Calculated properties

Bi2Al2Te3S3 (Pm)
functional: HSE06+D3
ρ: 5.883 g/cm^3
avg. NN distance rNN: 2.609 Å
unit-cell parameter a: 6.945 Å
unit cell dimension b: 3.858 Å
c lattice constant: 10.12 Å
interaxial angle β in the conventional cell: 97.99 degrees

InGaB2P4 (C2), C2 order
functional: HSE06
ρ: 4.118 g/cm^3
avg. NN distance rNN: 2.130 Å
unit-cell parameter a: 9.973 Å
unit cell dimension b: 10.69 Å
c lattice constant: 7.897 Å
interaxial angle β in the conventional cell: 108.4 degrees

Ag2SnGeSi2P6 (P1), P1 order with 43% unlike pairs
functional: r2SCAN
ρ: 4.279 g/cm^3
avg. NN distance rNN: 2.304 Å
unit-cell parameter a: 6.817 Å
unit cell dimension b: 8.650 Å
c lattice constant: 8.659 Å

cobalt silicide Co2Si3 (No. 116)
functional: PBEsol
ρ: 5.667 g/cm^3
avg. NN distance rNN: 2.220 Å
unit-cell parameter a: 5.340 Å
c lattice constant: 8.309 Å
mean first-shell distance at the Si site: 2.305 Å

calcium tin copper oxide CaSn2Cu3O6 (No. 99)
functional: r²SCAN+D3(BJ)
ρ: 5.333 g/cm^3
avg. NN distance rNN: 2.051 Å
unit-cell parameter a: 3.879 Å
c lattice constant: 11.68 Å
⟨dNN⟩ (Cu site, 4-fold coordination): 1.961 Å

rubidium calcium tin selenide Rb2CaSn2Se4 (No. 12)
functional: HSE06
ρ: 4.323 g/cm^3
avg. NN distance rNN: 2.857 Å
unit-cell parameter a: 17.85 Å
unit cell dimension b: 4.213 Å
c lattice constant: 8.814 Å
interaxial angle β in the conventional cell: 117.7 degrees

Cr3NiAl4 intermetallic (No. 123)
functional: r2SCAN
ρ: 5.020 g/cm^3
avg. NN distance rNN: 2.575 Å
unit-cell parameter a: 2.993 Å
c lattice constant: 11.91 Å
⟨dNN⟩ (Ni site, 8-fold coordination): 2.522 Å

hafnium chromium silicide Hf2CrSi2 (No. 12), magnetic moments reversed on every other (010) plane
functional: r2SCAN
ρ: 9.476 g/cm^3
avg. NN distance rNN: 2.506 Å

CrPt6Tl intermetallic (No. 123)
functional: PBEsol
ρ: 19.22 g/cm^3
avg. NN distance rNN: 2.721 Å
unit-cell parameter a: 3.942 Å
c lattice constant: 7.936 Å
⟨dNN⟩ (Tl site, 12-fold coordination): 2.861 Å

PtSTe (F-43m)
functional: r2SCAN
ρ: 7.797 g/cm^3
avg. NN distance rNN: 2.503 Å
unit-cell parameter a: 10.65 Å
⟨dNN⟩ (Pt site, 3-fold coordination): 2.420 Å

PtFe15 intermetallic (No. 221), +1% uniaxial deformation along [001]
functional: PBEsol
ρ: 9.442 g/cm^3
avg. NN distance rNN: 2.424 Å
distance from platinum to the closest atom in its first coordination shell: 2.510 Å
longest Pt–X distance (X = first-shell neighbor): 2.857 Å
avg. transverse strain εT: -0.345 %

CaCrO2 (P4/mmm)
functional: r2SCAN
remark: not the ground state
ρ: 4.220 g/cm^3
avg. NN distance rNN: 2.104 Å
unit-cell parameter a: 3.928 Å
c lattice constant: 3.164 Å
⟨dNN⟩ (Cr site, 4-fold coordination): 1.964 Å